compound, space group, system, method, remark, result, experiment
RuNb8, Fmmm, (1 0 0)-oriented surface, r2SCAN+rVV10, -, WF 4.55 eV, -
Ca4TeS3, Pm-3m, (310) surface, r2SCAN, -, E_surf 0.50 J m⁻², -
AgOs2Pr5, I4/mcm, -, PBEsol, -, density ρ 9.32 g/cm3; signed distance to the hull of all other phases (positive above) 5 meV atom⁻¹; DOS at EF 0.88 per eV per atom, -
InYO3, P6_3cm, (11-20)-oriented surface, r2SCAN, -, ionization energy 5.95 eV, -
L12 Pt3Mn, Pm-3m, -, PBEsol, -, lowest principal resistivity ρ_min at 300 K (phonon scattering only) 7.65 uOhm cm; mean spin polarisation of the phonon-limited current 50 %; absolute value of the average spin polarisation of the phonon-limited current 50 %; maximum spin polarization of the phonon-limited current over all directions 50 %, -
Cu2SiTe3, Cc, -, Boltzmann equation in r2SCAN, -, average lattice thermal conductivity at 300 K from the Boltzmann transport equation with r2SCAN 6.25 W/(m K); r2SCAN BTE phonon thermal conductivity κph in the direction of poorest heat conduction at 300 K 6.12 W/(m K); κL anisotropy (max/min) at 300 K from the r²SCAN phonon BTE 1.06; mean phonon Γ/ω at 300 K (r2SCAN BTE) 1.29 %, -
AlB2-type TaB2, -, compare: mixture, RPBE, -, DFT-RPBE band gap energy Eg 0.00 eV, "band gap = 0 eV (metallic, no gap)"
Zr3GeO, Cmcm, -, r2SCAN, -, "phonon-limited resistivity at 300 K along the most conductive direction (r2SCAN, with any spin-orbit correction) 29.34 uOhm cm", -
Cs5Te3, I4/m, -, HSE06, -, calculated bandgap energy 1.28 eV, -
In8Ba8O19, Cm, "temperature: 300, mass of: Ba, mass: 226.0", "Boltzmann equation in r2SCAN, with Ba's mass set to 226", -, "coherence fraction κC/(κP + κC) at 300 K from r2SCAN BTE calculations with one element's mass modified 24.12 %; four-phonon scattering fraction for heat-carrying modes at 300 K from the Boltzmann transport equation with r2SCAN and an altered atomic mass for one element 9.1 %; phonon MFP at 50% κL accumulation at 300 K from the r2SCAN BTE with the atomic mass of one element modified 41.1 nm; BTE-calculated LTC along the a axis at 300 K using r2SCAN with one element assigned a different mass 1.83 W/(m K); b-axis lattice thermal conductivity at 300 K (BTE, r2SCAN) with the atomic mass of one element changed 1.58 W/(m K); c-axis lattice thermal conductivity at 300 K from the Boltzmann transport equation in r2SCAN with the atomic mass of one element altered 1.94 W/(m K)", -
double perovskite WMgSr2O6, I4/m, "gap: HSE06, wavelength: 589, thickness: 500", "r2SCAN with independent particles and HSE06's gap, at long wavelengths", -, long-wavelength refractive index (IPA) 2.04; zero-frequency birefringence at the independent-particle level 0.007, -
VMgO3, Cmcm, -, Boltzmann equation in r2SCAN+U, without scattering by spins, "ratio of κph along the most conductive direction to that along the least conductive (300 K, Boltzmann equation, r²SCAN+U) 1.36; lowest directional κL at 300 K (r2SCAN+U, phonon BTE) 10.63 W/(m K); r2SCAN+U direction-averaged lattice thermal conductivity κL at 300 K 13.0 W/(m K)", -
InZnAsS, R3m, -, HSE06+D3, -, calculated bandgap energy 0.96 eV, -
Ga3Co2Ti3, P4/mmm, -, r2SCAN, -, shear modulus μ 86 GPa; modulus of elasticity 214 GPa, -
Al2PdFe2B2, Cmmm, -, "r2SCAN, with independent particles", -, imaginary part of the film's refractive index at 193 nm 1.94; film n at 193 nm 2.14; thickness for OD 3 at 193 nm 54 nm, -
SrLaZnRuO6, P21, temperature: 300, r2SCAN, without scattering by spins, "r2SCAN-BTE phonon thermal conductivity at 300 K, maximised over all directions 3.33 W/(m K); lattice contribution to the thermal conductivity at 300 K (directional average, single isotope per element, r2SCAN + BTE) 3.14 W/(m K); κ_lat along the a axis at 300 K from the phonon Boltzmann equation in r2SCAN 3.33 W/(m K); lattice thermal conductivity along the b axis at 300 K (BTE, r2SCAN) 2.93 W/(m K); lattice thermal conductivity along the c axis at 300 K (BTE, r2SCAN) 3.12 W/(m K)", -
SmThN2, R-3m, (10-14) surface, r2SCAN+rVV10, -, WF 2.19 eV, -
GaCd2CuS4, I-42m, "temperature: 300, grain: 20, mass of: Ga, mass: 114.8", "Boltzmann equation in r2SCAN, with Ga's mass set to 114.8", -, "Tr(κph)/3 at T = 300 K from the phonon Boltzmann equation at the r2SCAN level, with one atomic species assigned a different mass 5.91 W/(m K); r2SCAN Boltzmann-transport lattice thermal conductivity κl along the best-conducting direction at 300 K after mass substitution on one element 6.07 W/(m K); lowest directional κL at 300 K (r2SCAN, phonon BTE, mass of one element altered) 5.60 W/(m K); κ_lat anisotropy ratio (max/min) at 300 K from the r2SCAN phonon BTE with mass substitution on a single element 1.08; mean phonon thermal conductivity of the isotopically pure crystal at 300 K from the Boltzmann transport equation in r2SCAN, with the mass of one element altered 5.99 W/(m K); r²SCAN BTE mode-averaged phonon linewidth normalized by frequency at 300 K with mass substitution on one element 2.18 %", -
La3P2Te, P-3m1, -, r2SCAN, -, density ρ 5.62 g/cm3; signed distance to the hull of all other phases (positive above) -13 meV atom⁻¹; energy of cohesion 5.38 eV/atom; DOS at EF 0.27 per eV per atom, -
Pb3Li8, R-3m, -, r2SCAN+rVV10, -, average interband ε2 from 800 to 2500 nm 22.9; average 700–1350 nm optical absorption per particle volume for a small spherical nanoparticle in water 10.5 μm² per μm³; average 400–700 nm optical absorption per particle volume for a small spherical nanoparticle in water 14.1 μm² per μm³, -
Zn4YCa3, P4/mmm, compare: mixture, PBEsol against the same mixture relaxed again, -, PBEsol energy relative to the mixture of competing phases 19 meV atom⁻¹, -
V3HfO9, Cc, -, r2SCAN+U, -, density ρ 4.44 g/cm3; signed distance to the hull of all other phases (positive above) 48 meV atom⁻¹, -
Ca3SbBO3, P6_3/mmc, -, r2SCAN+rVV10, -, shear modulus μ 47 GPa; modulus of elasticity 115 GPa, -
Lu2O2S, P-3m1, -, "r2SCAN, averaged at 300 K, over all directions", -, avg. mh* 0.98 m₀, -
InCu2S3, Fdd2, -, Boltzmann equation in r2SCAN+rVV10, "without scattering by electrons; metallic, and in good metals electrons carry most of the heat; the lattice part leaves out scattering by electrons, so may be too high", "κL anisotropy (max/min) at 300 K from the r²SCAN phonon BTE 1.20; r2SCAN BTE phonon thermal conductivity κph in the direction of poorest heat conduction at 300 K 9.04 W/(m K); average κ_lat (r2SCAN+vdW, 300 K) 10.22 W/(m K)", -
Fe2Ni8Ge, C2/m, (112) surface, r2SCAN, -, E_surf 1.97 J m⁻², -
NbN, Fm-3m, -, r2SCAN, -, magnetic moment per atom 0.00 μB/atom, -
ordered Hf0.5Zr1.5N, Amm2, (0 3 1)-oriented surface, r2SCAN, -, E_surf 2.07 J m⁻², -
L12 NbRu3, Pm-3m, (221) surface, r2SCAN, -, WF 4.35 eV, -
TiLi11P5, Cm, -, "r2SCAN, of the electrons alone, at long wavelengths", -, refractive index anisotropy (Δn) 0.200; index of refraction (n) 2.768, -
KDyC2O6, C2/c, "element: O, site: O2", BSE on r2SCAN, -, energy of the first O K-edge peak below the conduction band minimum (BSE) 3.4 eV; O K-edge linear dichroism 4.39 Mb, -
Ca3Pd4Ge4, Immm, -, linear response in r2SCAN, -, electron-phonon coupling constant λ 0.45, -